First-principles data

Calculations on an O atom (bonded to 2 In and 1 Ga at 1.83 to 2.17 Å) in amorphous In-Ga-Zn oxide (In:Ga:Zn = 2:1:1) (defect-free, quenched sample 7) with HSE06 on r²SCAN geometries (remark: such values missed their lab check; a learned potential made the glass) yield a ¹⁷O C_Q of 6.17 MHz.

As measured, V (Im-3m) has a = 3.028 Å (bcc). With r2SCAN, we obtain for bcc vanadium metal a cell parameter a of 2.9824 Å.

With RPBE//rev-vdW-DF2, we obtain for adsorbed Ti(NH)Br4 on N/Ti-terminated TiN(100) (remark: the same calculation in rev-vdW-DF2 missed its lab check) an energy of formation from Ti(s), HBr(g), NH3(g) and H2(g) of -6.25 eV.

Calculations on a substrate-free film of 8 cation planes cut parallel to (100) from a halite-type MgO crystal (Fm-3m) (1 adsorbed NH3 per face in a 2×2 cell (35 Å²)) with r²SCAN+rVV10 (remark: not checked against measurements) yield an average cation Bader charge in cation layer 1 from the surface (averaged over both surfaces) of 1.67 e, an average cation Bader charge in cation layer 2 from the surface (averaged over both surfaces) of 1.67 e, an average cation Bader charge in cation layer 3 from the surface (averaged over both surfaces) of 1.67 e and an average cation Bader charge in cation layer 4 from the surface (averaged over both surfaces) of 1.67 e.

With PBEsol on HSE06 geometries, we obtain for Sc in an interstitial position (Sc_i) in elemental silicon (Si) (charge 0, spin 3/2, about Td symmetry, nucleus: Si with 4 Si at 2.32 to 2.35 Å, 4.82 Å from the atom with the most spin, mean of 4 alike) (remark: the ground state is unsure; sensitive to the k-mesh; the isotropic part lacks core polarization) a ²⁹Si isotropic hf coupling (Axx + Ayy + Azz)/3 of -5.98 MHz and a ²⁹Si dipolar hyperfine coupling T (A∥ = a_iso + 2T) of 0.05 MHz.

Calculations on anion dissociation (TiCl4(CO)⁻ → TiCl3(CO)⁻ + Cl, gas phase) with ωB97M-V//ωB97X-D3(BJ) (remark: not checked against measurements) yield a 0 K dissociation energy of 3.62 eV.

Calculations on the capture of a free electron by vapor-phase CoCl(CO) with dissociation to CoCl⁻ + CO with CCSD(T)//ωB97X-D3(BJ) (remark: not checked against measurements) yield a 0 K thermochemical threshold energy of 0.44 eV.

With ωB97M-V//ωB97X-D3(BJ), we obtain for the gas-phase protolysis RuF5 + N2H4 → Ru(NH2NH)F4 + HF a Eckart tunneling factor at the highest transition state (100 °C, quartet path) of 1, a Eckart tunneling factor at the highest transition state (200 °C, quartet path) of 1, a Eckart tunneling factor at the highest transition state (300 °C, quartet path) of 1 and a Eckart tunneling factor at the highest transition state (400 °C, quartet path) of 1.